Calculated properties

| Formula | Space group | System | Method | Remark | Result |
|---|---|---|---|---|---|
| PtMn3 | P-4m2 | +1.6% strain applied along the [100] axis | SevenNet-0 (machine-learned potential) | doubtful | E_strained − E_unstrained 1.038 meV atom⁻¹; uniaxial stress (+ tensile, − compressive) 1.699 GPa |
| Cd3Hg2ZnTe6 | P3m1 | +2.4% biaxial strain in the (0001) plane, other dimensions held | GGA-PBEsol | doubtful: two programs disagree under PBEsol | E_strained − E_unstrained 10.42 meV atom⁻¹ |
| Bi2GaTi3Zr3 | P-62m | +0.8% equibiaxial strain in (0001) | MACE-MPA-0 (machine-learned potential) | - | E_strained − E_unstrained 1.647 meV atom⁻¹; average in-plane normal stress (+ tensile, − compressive) 1.569 GPa |
| Co4TaSc3 | P4/mmm | -1% equibiaxial strain in (001) | MACE-MPA-0 (machine-learned potential) | - | E_strained − E_unstrained 2.472 meV atom⁻¹; average in-plane normal stress (+ tensile, − compressive) -2.627 GPa |
| Sn4S6SeTe | R3m | under +3.6% shear between [11-20] and [0001] | GGA-PBEsol | - | E_strained − E_unstrained 2.436 meV atom⁻¹; τ 0.868 GPa |
| Co2FeB | Pnma | under biaxial strain of +1% in the (100) plane, other dimensions fixed | MACE-MPA-0 (machine-learned potential) | - | E_strained − E_unstrained 3.008 meV atom⁻¹; average in-plane normal stress (+ tensile, − compressive) 4.944 GPa |
| PoSe3 | Im-3m | +1.5% equibiaxial strain in (001) | PET-MAD-S 1.6 (machine-learned potential) | - | E_strained − E_unstrained 4.254 meV atom⁻¹; average in-plane normal stress (+ tensile, − compressive) 1.726 GPa |
| SnCa2Sr4GeSe8 | C2/m | under +3.6% shear between [001] and [010] | GGA-PBEsol | - | E_strained − E_unstrained 5.765 meV atom⁻¹; τ 1.874 GPa |
| Y4In2O | P21/m | +1% biaxial strain in the (001) plane | MACE-MPA-0 (machine-learned potential) | - | E_strained − E_unstrained 1.300 meV atom⁻¹; average in-plane normal stress (+ tensile, − compressive) 0.765 GPa |
| silver aluminium oxide | P63/mmc | under biaxial strain of +2.4% in the (11-20) plane, other dimensions fixed | PET-OMAD-S (machine-learned potential) | - | E_strained − E_unstrained 16.40 meV atom⁻¹; average in-plane normal stress (+ tensile, − compressive) 9.348 GPa |
| CaPdBN | P4/nmm | +3% biaxial strain in the (110) plane | HSE06 | doubtful | E_strained − E_unstrained 18.46 meV atom⁻¹ |
| tungsten hemiboride | I4/mcm | under +5.4% shear between [001] and [100] | PET-OMAD-S (machine-learned potential) | - | E_strained − E_unstrained 17.97 meV atom⁻¹; τ 8.801 GPa |
| pyrite-type platinic oxide | - | -1.2% equibiaxial strain in (111) | GGA-PBEsol | - | E_strained − E_unstrained 5.229 meV atom⁻¹; average in-plane normal stress (+ tensile, − compressive) -6.798 GPa |
| Mg8SSe7 | P3m1 | -3% equibiaxial strain in (0001) | PET-OMat-S (machine-learned potential) | - | E_strained − E_unstrained 11.95 meV atom⁻¹; average in-plane normal stress (+ tensile, − compressive) -2.449 GPa |
| A15 niobium-three-tin | - | -3% equibiaxial strain in (110) | PET-OMat-S (machine-learned potential) | - | E_strained − E_unstrained 21.08 meV atom⁻¹; average in-plane normal stress (+ tensile, − compressive) -6.878 GPa |
| dimercury sulfate | P2/c | +2.4% equibiaxial strain in (001) | MACE-MPA-0+D3(BJ) (machine-learned potential) | - | E_strained − E_unstrained 3.363 meV atom⁻¹; average in-plane normal stress (+ tensile, − compressive) 1.346 GPa |
| Cu3CS4 | I-42m | uniaxial [001] strain of +1%, laterally clamped | HISS | - | E_strained − E_unstrained 0.687 meV atom⁻¹; uniaxial stress (+ tensile, − compressive) 1.296 GPa |
| PdHf | P4/nmm | -1.5% equibiaxial strain in (110) | PET-OMat-S (machine-learned potential) | - | E_strained − E_unstrained 6.653 meV atom⁻¹; average in-plane normal stress (+ tensile, − compressive) -3.976 GPa |
| Zn3Hg3CdTe7 | R3m | under biaxial strain of +2.4% in the (0001) plane, other dimensions fixed | GGA-PBEsol | - | E_strained − E_unstrained 10.45 meV atom⁻¹; average in-plane normal stress (+ tensile, − compressive) 2.172 GPa |
| BaCu4P2 | R-3m | -2% biaxial strain in the (0001) plane | r²SCAN | doubtful | E_strained − E_unstrained 9.182 meV atom⁻¹ |
| Rh7Ag | Fm-3m | +2.4% biaxial strain in the (001) plane | PET-MAD-S 1.6 (machine-learned potential) | - | E_strained − E_unstrained 15.26 meV atom⁻¹; average in-plane normal stress (+ tensile, − compressive) 6.902 GPa |
| molybdenum diarsenide | Cmc21 | +1% equibiaxial strain in (001) | PET-OMat-S (machine-learned potential) | - | E_strained − E_unstrained 2.766 meV atom⁻¹; average in-plane normal stress (+ tensile, − compressive) 2.500 GPa |
| CuAu-ordered copper indium disulfide | P-4m2 | +0.8% equibiaxial strain in (001) | rMS-RPBEl | - | E_strained − E_unstrained 0.376 meV atom⁻¹; average in-plane normal stress (+ tensile, − compressive) 0.578 GPa |
| MgCd2Hg2Te5 | Imm2 | +4.5% biaxial strain in the (001) plane | r²SCAN | - | E_strained − E_unstrained 15.26 meV atom⁻¹; average in-plane normal stress (+ tensile, − compressive) 1.514 GPa |
| Sn3Ge2Si7 | P3m1 | +2% equibiaxial strain in (11-20) | GFN1-xTB (tight binding) | - | E_strained − E_unstrained 7.586 meV atom⁻¹; average in-plane normal stress (+ tensile, − compressive) 2.410 GPa |
| SrN6 | P21/m | +1.5% uniaxial strain along [100] | PET-OMAD-S (machine-learned potential) | - | E_strained − E_unstrained 0.651 meV atom⁻¹; uniaxial stress (+ tensile, − compressive) 0.965 GPa |
| Tl2MnSnTe4 | I-42m | +1% biaxial strain in the (001) plane | MACE-MPA-0 (machine-learned potential) | - | E_strained − E_unstrained 0.754 meV atom⁻¹; average in-plane normal stress (+ tensile, − compressive) 0.348 GPa |
| Al5B2P2As5 | R3m | +2% biaxial strain in the (0001) plane | GFN1-xTB (tight binding) | - | E_strained − E_unstrained 7.425 meV atom⁻¹; average in-plane normal stress (+ tensile, − compressive) 3.009 GPa |
| Be2BO3H | R-3c | -3% equibiaxial strain in (0001) | PET-OMat-S+D3(BJ) (machine-learned potential) | - | E_strained − E_unstrained 24.17 meV atom⁻¹; average in-plane normal stress (+ tensile, − compressive) -13.67 GPa |
| monoclinic barium bismuth oxide | C2/m | uniaxial [001] strain of +4.5%, laterally clamped | MACE-MPA-0 (machine-learned potential) | - | E_strained − E_unstrained 19.46 meV atom⁻¹; uniaxial stress (+ tensile, − compressive) 7.865 GPa |
| GaIn3As2Sb2 | Pmm2 | -0.5% strain applied along the [010] axis | r²SCAN | - | E_strained − E_unstrained 0.183 meV atom⁻¹; uniaxial stress (+ tensile, − compressive) -0.372 GPa |
| Cs2Cu2ZrTe4 | C222 | -1.5% biaxial strain in the (001) plane | WC | - | E_strained − E_unstrained 2.626 meV atom⁻¹; average in-plane normal stress (+ tensile, − compressive) -0.940 GPa |